[GGA-PBEsol] Nb1 Ru5 (Cmmm): density of electronic states g(E) within roughly 0.4 eV on either side of the Fermi level = 1.034 states/eV per atom, Voigt–Reuss–Hill shear modulus = 144.6 GPa, Hill Young's modulus EH = 374.2 GPa, maximum zone-centre vibrational frequency of the computational cell = 237.8 cm-1, Poisson's ratio (Voigt–Reuss–Hill average) = 0.294, vL (polycrystal) = 6.484 km/s
[r2SCAN+SOC] Al8 Hf1 Zr3 (P3m1): density of electronic states g(E) within roughly 0.4 eV on either side of the Fermi level = 0.335 states/eV per atom
[WC] Nb11 Os1 (Immm): density of electronic states g(E) within roughly 0.4 eV on either side of the Fermi level = 1.115 states/eV per atom
[r²SCAN] Mo1 Ru9 W2 (P-3m1): density of electronic states g(E) within roughly 0.4 eV on either side of the Fermi level = 0.867 states/eV per atom
[PBEsol+SOC] Ba3 Se6 Ti2 (I4/mmm), in the unit cell of Ba3Ti2S6: density of electronic states g(E) within roughly 0.4 eV on either side of the Fermi level = 0.568 states/eV per atom
[r2SCAN+SOC] Mn1 Pb2 (I4/mcm), in the unit cell of MnSn2: density of electronic states g(E) within roughly 0.4 eV on either side of the Fermi level = 0.615 states/eV per atom, maximum site-projected spin moment = 3.755 μB, largest single-atom μ_orb (magnitude) = 0.052 μB
[r2SCAN+D3(BJ)-ATM] Te2 Zr3 (I4/mmm): density of electronic states g(E) within roughly 0.4 eV on either side of the Fermi level = 0.551 states/eV per atom
[r2SCAN+SOC] La4Pt4MgCd (C2/m): density of electronic states g(E) within roughly 0.4 eV on either side of the Fermi level = 0.647 states/eV per atom
[HSE06+D3(BJ)] Nb2 Pt1 S8 Ti1 (P3m1), biaxial ε∥ = -1.2%, (0001) plane: density of electronic states g(E) within roughly 0.4 eV on either side of the Fermi level = 0.269 states/eV per atom, elastic strain energy = 3.469 meV/atom, average in-plane stress (tensile positive) = -2.724 GPa
[r²SCAN] B4 Co4 Nb1 Ta1 (Cmmm): density of electronic states g(E) within roughly 0.4 eV on either side of the Fermi level = 0.525 states/eV per atom, maximum zone-centre vibrational frequency of the computational cell = 648.8 cm-1, ΔH_mix relative to NbCo2B2 (I4/mmm) and TaCo2B2 (I4/mmm) = -0.390 meV/atom
[TPSS] Al6 Ni3 Rh1 (Amm2): density of electronic states g(E) within roughly 0.4 eV on either side of the Fermi level = 0.348 states/eV per atom
[GGA-PBEsol] Cu1 O4 Sr2 Zn1 (Amm2): density of electronic states g(E) within roughly 0.4 eV on either side of the Fermi level = 0.449 states/eV per atom, degree of spin polarisation around EF = -35.04 %, maximum zone-centre vibrational frequency of the computational cell = 597.4 cm-1, maximum site-projected spin moment = 0.492 μB, ΔH_mix relative to SrZnO2 (Cmcm) and SrCuO2 (Cmcm) = 25.57 meV/atom
[HSE] Mn4 Pd3 Pt1 (I4/mmm), -2.4% uniaxial deformation along [100]: density of electronic states g(E) within roughly 0.4 eV on either side of the Fermi level = 0.257 states/eV per atom, maximum site-projected spin moment = 4.471 μB, elastic strain energy = 3.663 meV/atom, σ_uniaxial (tensile > 0) = -3.238 GPa
[r2SCAN+SOC] NbC (Amm2): density of electronic states g(E) within roughly 0.4 eV on either side of the Fermi level = 0.719 states/eV per atom
[rVV10] Mo1 S8 Sn1 Ti1 V1 (P2/m): density of electronic states g(E) within roughly 0.4 eV on either side of the Fermi level = 0.540 states/eV per atom, degree of spin polarisation around EF = 37.84 %, Voigt–Reuss–Hill shear modulus = 24.86 GPa, Hill Young's modulus EH = 62.32 GPa, maximum zone-centre vibrational frequency of the computational cell = 335.8 cm-1, maximum site-projected spin moment = 1.135 μB
[HLE17] Nb3 S1 Se7 W1 (P3m1): density of electronic states g(E) within roughly 0.4 eV on either side of the Fermi level = 0.606 states/eV per atom